r2SCAN gives an In atom (neighbours O at 2.06, 2.07, 2.17, 2.18, 2.32 and 2.42 Å; nearest metal Zn at 2.97 Å; 7.2 Å from the defect) at an O vacancy holding one H (charge 0; as H on metal; the missing O was bonded to 2 Ga and 1 Zn; nearest metals Ga at 1.7 Å, Zn at 2.0 Å, Ga at 2.3 Å, Zn at 3.0 Å and Zn at 3.4 Å) in low-density a-InGaZnO4 model with ρ = 5.24 g·cm⁻³ (remark: not checked against measurements; a learned potential made the glass; it may ionize in a larger cell; this method's Ga and In couplings were 30 to 70% too small in two measured radicals; the isotropic part lacks core polarization; this form is never the stable one in HSE06) an isotropic hyperfine parameter a for In-115 of 81.2 MHz, a principal value of A(¹¹⁵In) with the smallest magnitude of 79.3 MHz, a ¹¹⁵In A-tensor principal value (middle by absolute value) of 79.7 MHz and a ¹¹⁵In hyperfine interaction along the principal axis of strongest coupling of 84.7 MHz.